{"formula": "ordered InP0.5As0.5", "sg": "P-4m2, No. 115", "xc": "HSE06", "remark": "doubtful: it includes the strain energy of another functional's geometry", "energy relative to the R3m order [meV/atom]": -1.261}
{"formula": "ordered ZnS0.5Se0.5", "sg": "Ima2, No. 46", "xc": "PBEsol", "remark": "doubtful: it includes the strain energy of another functional's geometry", "energy relative to the R3m order [meV/atom]": -1.267}
{"formula": "C2SiTi", "sg": "Ima2, No. 46", "xc": "PBE", "remark": "doubtful: it includes the strain energy of another functional's geometry", "energy relative to the R3m order [meV/atom]": 27.98}
{"formula": "ordered Cd0.75Hg0.25S0.25Te0.75", "sg": "Imm2, No. 44", "xc": "r2SCAN", "remark": "doubtful: it includes the strain energy of another functional's geometry", "energy relative to the R3m order [meV/atom]": 0.098}